DFT results

Task: estimate the DD-r²SCAN result for Al on Si's site next to As on Si's site in alpha-quartz SiO2 (P3221) (net spin 0 μB at charge 0 and 1 μB at charge -1) (remark: one charge is never the lowest (negative U); such barriers missed their lab check, and real ones can be far lower).
Answer: classical capture barrier from the configuration-coordinate curves (electron capture at charge 0) 0.03 eV, Marcus capture barrier (electron capture at charge 0) 0.00 eV and Marcus capture barrier (hole capture at charge -1) 1.62 eV

Q: What does r2SCAN give for the Ti-Sr pair (TiHf–SrHf) in monoclinic hafnium dioxide (P2₁/c) (net charge -2 e)?
A: The Bader charge of O (mean over 2 atoms 3.2 Å from the defect's centre) is -1.29 e, the Bader charge of O (one atom 3.3 Å from the defect's centre) is -1.31 e, the Bader charge of O (one atom 3.5 Å from the defect's centre) is -1.34 e, the Bader charge of O (mean over 2 atoms 4.0 Å from the defect's centre) is -1.35 e, the Bader charge of Hf (one atom 4.3 Å from the defect's centre) is 2.62 e and the Bader charge of O (one atom 4.3 Å from the defect's centre) is -1.35 e.

Q: What does rev-vdW-DF2 give for O₂ on ruthenium(101̄5) with a Me-amd precoverage of 2.4 per nm² (1.69 nm² cell, Me-amd: N,N'-dimethylacetamidinate) (remark: an adsorbed state may be short-lived; it may split as it lands)?
A: The net Bader charge on the adsorbate is -0.92 e, the work function change on adsorption is 0.11 eV and the highest harmonic wavenumber of the adsorbate is 590 cm-1.

Q: What does r2SCAN give for cleavage through a sheet of Al on Ni sites in the (110) plane of NiAl (Pm-3m) (2.16 Al per nm² or 1 per 4 primitive cells of the plane, neutral cell, cut between atomic planes 2.02 Å apart, with Ni and Al outermost on both sides)?
A: The traction (at a rigid opening of 0.25 Å) is 20.8 GPa, the traction (at a rigid opening of 0.45 Å) is 26.1 GPa, the traction (at a rigid opening of 0.52 Å) is 26.5 GPa, the traction (at a rigid opening of 0.65 Å) is 25.7 GPa, the traction (at a rigid opening of 0.9 Å) is 22.0 GPa and the traction (at a rigid opening of 1.4 Å) is 11.6 GPa.

Task: estimate the PBEsol + Landauer transport result for O at the Σ11 (113)[1-10] symmetric tilt grain boundary in fcc Al (interstitial, 2.52 solute atoms per nm²) (remark: the same calculation in r2SCAN missed its lab check on pure metals' clean boundaries; may not be converged).
Answer: specific resistance added to the clean boundary's 0.099 fΩ m², specific resistance 0.389 fΩ m², mean electron reflection probability 37.1 % and Landauer conductance per area 0.9532 ×10¹⁵ S/m²

Q: What does r2SCAN give for a Ga atom (bonded to 5 O; 3.65 Å from the defect) at an O vacancy holding one H (charge +1; as H on metal; the missing O was bonded to 3 Ga; nearest metals Ga at 1.6 Å, Ga at 1.9 Å, Ga at 2.3 Å, Ga at 3.2 Å and Ga at 3.6 Å) in amorphous GaZnO_x (Ga/Zn = 5/1) (remark: not checked against measurements; a learned potential made the glass; includes a lasting rearrangement of the glass; without the cell's charged background, about 0.2 eV higher per unit of positive charge; with the core hole its sign may differ)?
A: The initial-state Ga 1s binding-energy shift (relative to its element's mean in the defect-free film) is 0.14 eV and the initial-state Ga 1s binding-energy shift (relative to the same atom without the defect) is 0.11 eV.

Q: What does r2SCAN give for an In atom (bonded to 6 O; 3.30 Å from the defect) at an O vacancy (charge +2; the missing O was bonded to 3 In and 1 Ga; nearest metals In at 1.9 Å, In at 2.2 Å, Ga at 2.4 Å, In at 2.6 Å and In at 3.3 Å) in amorphous InGaO_x (In/Ga = 3/1) (remark: not checked against measurements; a learned potential made the glass; without the cell's charged background, about 0.2 eV higher per unit of positive charge; with the core hole its sign may differ)?
A: The initial-state In 1s binding-energy shift (relative to its element's mean in the defect-free film) is 0.31 eV and the initial-state In 1s binding-energy shift (relative to the same atom without the defect) is 0.35 eV.

Task: estimate the r²SCAN+rVV10 result for a short-circuited Mo(110)/wurtzite Al₀.₆₇Sc₀.₃₃N(0001)/Mo(110) capacitor (8 cation planes thick, ordered alloy with zigzag chains of the rarer cation, bcc Mo strained to fit the film, single domain, with Y in place of all the outermost cations at its top interface, polarized toward the top interface) (remark: not checked against measurements; an interface reacted).
Answer: out-of-plane polarization in the film's middle as a share of the bulk's 104 %

Task: estimate the PBEsol result for diffusion of the pair of substitutional B and a vacancy on Si sites along the (113) twin boundary in C54 TiSi2 (axes labelled shortest to longest as a, b, c) (remark: not checked against measurements).
Answer: segregation energy from the same defect in bulk TiSi2 (negative if bound) -2.94 eV

Q: What does RPBE give for the Mg–vacancy pair (VNi–MgNi) in Ni (nickel) (ground-state configuration along the migration path)?
A: The local moment on the solute is -0.1 μB and the change in the total moment from the defect is -2.4 μB.

Task: estimate the HSE06 result for an added F atom (bonded to 1 Si at 1.66 Å and 2 La at 2.67 to 2.68 Å; at the SiO2/HfO2 interface nearest the channel's upper face) at an O vacancy with added F (charge +1; at the SiO2/HfO2 interface nearest the channel's upper face) in a stack of La-doped HfO₂/SiO₂ bilayer on the Si(001) substrate (remark: one small model of the interface).
Answer: intrinsic-atomic-orbital (IAO) charge of F (ground state) -0.48 e

Q: What does r2SCAN give for a Zn atom (bonded to 3 O; to 4 O without the defect; 2.41 Å from the defect) at an O vacancy (charge +2; the missing O was bonded to 1 Ga and 2 Zn; nearest metals Zn at 2.4 Å, Ga at 2.4 Å, Zn at 3.0 Å, Zn at 3.2 Å and Zn at 3.5 Å) in amorphous Ga-Zn oxide (Ga:Zn = 1:2) (remark: not checked against measurements; a learned potential made the glass; without the cell's charged background, about 0.2 eV higher per unit of positive charge; with the core hole its sign may differ)?
A: The initial-state Zn 1s binding-energy shift (relative to its element's mean in the defect-free film) is 0.94 eV and the initial-state Zn 1s binding-energy shift (relative to the same atom without the defect) is 1.30 eV.

Q: What does RPBE//rev-vdW-DF2 give for the reaction Pt(CH3)3(Cp)* → Pt(CH2)(CH3)2(Cp)* + H* on Si-terminated PtSi(011) (axes b < a < c) precovered with 5.7 I per nm² (slab cell with a surface area of 1.58 nm²)?
A: The energy of the transition state relative to the gas-phase reactant is 3.42 eV.

Task: estimate the r²SCAN + T-matrix and Boltzmann transport result for an interstitial Ni atom (Niᵢ) in ZnO (zinc(II) oxide) (charge state +2, 2 unpaired electrons, free-carrier scattering neglected, directionally averaged) (remark: this method missed its lab check on dopants that give free carriers; the defect's scattering is probably a little low; leaves out scattering by the defect's spin or reorientation).
Answer: lattice thermal conductivity at 300 K (1e17 defects/cm³) 48.0 W/(m K), lattice thermal conductivity at 300 K (1e18 defects/cm³) 47.6 W/(m K), lattice thermal conductivity at 300 K (1e19 defects/cm³) 43.9 W/(m K), lattice thermal conductivity at 300 K (1e20 defects/cm³) 28.9 W/(m K) and lattice thermal conductivity at 300 K (1e21 defects/cm³) 11.8 W/(m K)

Q: What does ωB97M-V//ωB97X-D3(BJ) give for the gas-phase dissociation SiCl3(iPr-amd)⁺ → SiCl2(iPr-amd) + Cl⁺ (iPr-amd: N,N'-diisopropylacetamidinato) (remark: not checked against measurements)?
A: The dissociation energy at 0 K is 9.34 eV.

Task: estimate the r²SCAN+rVV10 result for the reaction Ge-Se + HF → Ge-F + H-Se of one molecule with one Ge-Se bond in a-GeSe (at one 2.37 Å bond picked as typical, with the attacked Ge bonded to 2 Se and 2 Ge, and the leaving Se to 2 Ge at an angle of 107° to the bond, with the molecule beside it, before it reacts) (remark: a learned potential made the glass; other bonds change too).
Answer: Bader charge of the attacked Ge 0.51 e, Bader charge of the leaving Se -0.68 e, Bader charge of the molecule's F -0.82 e and Bader charge of the transferred H 0.71 e